DFT results

- Pb2SiS4 in P21/c: r2SCAN meta-GGA effective mass of holes at 19° to the ab-plane normal 1.9 m_0, hole effective mass along the b axis 2.5 m_0, hole effective mass at 19° from the a axis 3.0 m_0
- thallium silver rhenium bromide (TlAg₂ReBr₈) in P2/m: r2SCAN+rVV10 hole effective mass along the b axis 0.19 m_0, hole effective mass along [101̄] 0.29 m_0
- CuAsOSe in P2₁: r2SCAN meta-GGA hole effective mass along the b axis 0.57 m_0, effective mass of holes in the a direction 2.8 m_0
- cesium samarium plutonium sulfide (Cs₃Sm₃PuS₈) in R3̄m: r2SCAN+rVV10 mh (∥ ab) 1.3 m_0, c-axis hole mass mh,c 10 m_0
- cesium thulium telluride (CsTm₅Te₈) in C2/m: r2SCAN+rVV10 hole effective mass along the b axis 0.33 m_0, hole mass 4° off the bc-plane normal 0.42 m_0, hole effective mass at 4 degrees from the crystallographic c direction 2.0 m_0
- GaCrVO6 in P42nm: r2SCAN+U mh (∥ ab) 1.3 m_0, c-axis hole mass mh,c 3.7 m_0
- Sr(OH)Cl·4H₂O in P1̄: r2SCAN+rVV10 hole effective mass at 6 degrees from the crystallographic c direction 6.2 m_0, hole effective mass at 17° from [110] 22 m_0, hole effective mass at 7° from [11̄0] 46 m_0
- SnTl₂As₂O₆ in P3̄m1: r2SCAN+rVV10 mh (∥ ab) 6.0 m_0, c-axis hole mass mh,c 0.64 m_0
- Sn₂SrGeBr₈ in P2/m: r2SCAN+rVV10 hole effective mass at 11 degrees from the crystallographic c direction 0.52 m_0, hole effective mass along the b axis 0.59 m_0, hole mass 11° off the bc-plane normal 0.71 m_0
- rubidium titanium oxide (RbTi₄O₈) in Cm: r2SCAN+U hole effective mass along the b axis 5.6 m_0, effective mass of holes at 2° to the ab-plane normal 8.4 m_0, hole effective mass at 2° from the a axis 41 m_0
- Na3NdAc2Se6 in C2/m: r2SCAN+rVV10 hole effective mass at 21° from [101̄] 0.75 m_0, hole effective mass along the b axis 2.3 m_0, hole effective mass at 20° from [101] 2.4 m_0
- Ba6RhP2Cl3 in C2/m: r2SCAN+rVV10 hole effective mass at 12° from [101̄] 4.3 m_0, hole effective mass along the b axis 6.6 m_0, hole effective mass at 12° from [101] 18 m_0
- BiCu2AlS4 in I-42m: r2SCAN meta-GGA mh (∥ ab) 0.95 m_0, c-axis hole mass mh,c 4.0 m_0
- calcium vanadium oxide (Ca₅V₃O₁₃) in P6₃/m: r2SCAN meta-GGA mh (∥ ab) 12 m_0, c-axis hole mass mh,c 7.7 m_0
- CaSbF5 in C2/c: r2SCAN meta-GGA c-axis hole mass mh,c 0.90 m_0, hole effective mass perpendicular to the bc plane 1.4 m_0, hole effective mass along the b axis 1.7 m_0
- Si (elemental silicon) in Cmcm: r2SCAN meta-GGA c-axis hole mass mh,c 0.83 m_0, hole effective mass along the b axis 1.1 m_0, effective mass of holes in the a direction 1.9 m_0 [expt.: Si (phase not stated): hole mass = 0.16 m_e (lowest hole mass)]